Simulation summary

| compound | space group | case | functional | remark | ΔE_sub [eV] |
|---|---|---|---|---|---|
| BiY2Te | R-3m | I_Te center, substitution level 1/7 | SevenNet-0 (machine-learned potential) | - | 0.77 |
| Sc5S6 | C2/m | Mo_Sc center (site 3 of 3), substitution level 1/15 | r2SCAN+rVV10 | - | 4.26 |
| BaSF | C2/m | La_Ba center, substitution level 1/8 | PBEsol+D3 | doubtful: it includes the strain energy of another functional's geometry | -0.16 |
| Nb3VGa2C2 | P3m1 | Al substituting for Ga (next to 6 Ga, 3 Nb and 3 V), 1 in 8 | DFT (r2SCAN) | - | 0.11 |
| Bi3Sn3Cu4Au2 | P3m1 | Pt_Au center (next to 6 Bi and 2 Cu), substitution level 1/6 | DFT (r2SCAN) | doubtful | -0.72 |
| Ti2TaW2N5 | P3m1 | P substituting for N (next to 3 Ta and 3 Ti), 1 in 20 | hybrid DFT (HSE06) | - | 3.33 |
| RuHf2Si2 | C2/m | Mn_Ru center, substitution level 1/6 | DFT-PBEsol | - | 0.54 |
| gamma-Nb4N3 | - | F_N center (site 1 of 2), substitution level 1/15 | DFT-PBEsol | - | 1.30 |
| CdAg2Ca5 | Fmmm | In_Ag center, substitution level 1/8 | DFT-PBEsol | - | -0.14 |
| GaZn2Ir2 | P4/mbm | Sn_Zn center, substitution level 1/12 | optPBE-vdW | doubtful: it includes the strain energy of another functional's geometry | 0.59 |
| AuPd2Pt | C2/m | In_Au center, substitution level 1/9 | TM | doubtful: it includes the strain energy of another functional's geometry | -1.41 |
| ScY3O | R-3m | N_O center, substitution level 1/7 | DFT-PBEsol | - | 2.70 |
| defect chalcopyrite zinc gallium selenide | I-4 | Cu_Zn center, substitution level 1/5 | DFT-PBEsol | - | 1.52 |
| In2ZnPd3 | P4/mmm | Ni_Pd center (next to 4 In, 6 Pd and 4 Zn), substitution level 1/12 | SOGGA | doubtful: it includes the strain energy of another functional's geometry | 0.82 |
| B2 MnNi | - | Au_Ni center, substitution level 1/16 | BLYP | doubtful: it includes the strain energy of another functional's geometry | 0.64 |
| Hf2CN | R3m | Si_C center, substitution level 1/7 | MACE-MPA-0 (machine-learned potential) | - | 1.96 |
| Pd20Te7 | R-3 | Mn substituting for Pd (site 3 of 4), 1 in 20 | DFT (r2SCAN) | - | -0.18 |
| Al8Hf3Sc | Cm | Cd_Al center (site 2 of 4), substitution level 1/24 | DFT-PBEsol | - | 0.71 |
| Na2PSe3 | Cmce | S substituting for P, 1 in 4 | DFT-PBEsol | - | 2.00 |
| Al5AgCo4 | P4/mmm | In_Ag center, substitution level 1/4 | MACE-MPA-0 (machine-learned potential) | - | 0.93 |
| NiCrSrP2 | I-4m2 | Ti_Cr center, substitution level 1/5 | DFT-PBEsol | - | -0.90 |
| Fe6Si | R-3m | Co_Fe center (next to 8 Fe), substitution level 1/24 | r2SCAN+rVV10 | doubtful: it includes the strain energy of another functional's geometry | -0.18 |
| delafossite CuYO2 | R-3m | Ta_Y center, substitution level 1/7 | SCAN | doubtful: it includes the strain energy of another functional's geometry | 5.46 |
| FeAl6 | Cmcm | As substituting for Al (site 3 of 3), 1 in 24 | r2SCAN+rVV10 | - | 1.14 |
| Pt3Sc2Ca | P4/mmm | Ni_Pt center (14-fold site), substitution level 1/12 | DFT (r2SCAN) | - | 1.71 |
| BaSrPt | F-43m | Co substituting for Pt, 1 in 8 | hybrid DFT (HSE06) | doubtful: it includes the strain energy of another functional's geometry | 4.36 |
| chalcopyrite zinc germanium arsenide | - | Fe_Ge center, substitution level 1/8 | DFT (r2SCAN) | - | 1.19 |
| Ga3Zr5 | P63/mcm | Hf_Zr center (8-fold site), substitution level 1/20 | r2SCAN+SOC | doubtful: it includes the strain energy of another functional's geometry | 0.08 |
| Pt3TaCa2Si4 | C222 | Au_Pt center (4-fold site), substitution level 1/9 | vdW-DF2 | - | 1.15 |
| Au3Ni | P4/mmm | Ag_Au center (next to 12 Au), substitution level 1/24 | PET-OMat-S (machine-learned potential) | - | -0.17 |
| ordered CdS0.6Se0.4 | Cm | P_S center (site 1 of 2), substitution level 1/9 | MACE-MPA-0 (machine-learned potential) | - | 1.33 |
| sodium peroxide | P63/mmc | S_O center, substitution level 1/16 | SevenNet-l3i5 (machine-learned potential) | - | 0.48 |